Simulation summary

Crystal  Symmetry  System  Method  Remark  Magnetic moment [μB per atom]
NbV<sub>2</sub>Se<sub>4</sub>Te<sub>2</sub>  P3m1  -  rev-vdW-DF2  -  0.3
Cr<sub>3</sub>Pt<sub>2</sub>Pd<sub>5</sub>  P4/mmm  -  r²SCAN  -  1.1
MnFe<sub>4</sub>Pd<sub>4</sub>Ni  P4mm  -  WC  -  1.7
WMn<sub>2</sub>GaB<sub>4</sub>  Pmmm  -  GGA-PBEsol  -  0.3
Ba<sub>2</sub>LaIrO<sub>6</sub>  C2/m  +1% biaxial strain in the (001) plane, other dimensions held  GGA-PBEsol  -  0.2
Co2Ag2Cu3  R3m  -  LDA  -  0.4
Zr<sub>2</sub>ReTe<sub>6</sub>  C2/m  -  LDA  doubtful  0.0
CoNi<sub>4</sub>Al<sub>5</sub>  P3m1  -  HSE  -  0.3
Cr<sub>3</sub>Pb<sub>3</sub>STe<sub>5</sub>  Cm  -  GGA-PBEsol  -  1.0
KRuO3  P21/c  -  optPBE-vdW  -  0.2
MoReS4  P-6m2  -  revTPSS  -  0.1
TiCuAgF8  P3m1  at 8 GPa  r²SCAN  doubtful  0.1
Cr<sub>2</sub>Ir<sub>3</sub>Pt<sub>3</sub>  Fmmm  on the lattice of Cr2Co3Ir3  HSE  doubtful: it relaxed to a cell whose proportions differ from the given one's by over 8%  0.6
ZrFeNi<sub>6</sub>  P4/mmm  -  r²SCAN  -  0.6
HfPdFeGa  I-4m2  -  rev-vdW-DF2  -  0.0
Co<sub>4</sub>Ag<sub>3</sub>  I4/mmm  -  GGA-PBEsol  -  0.9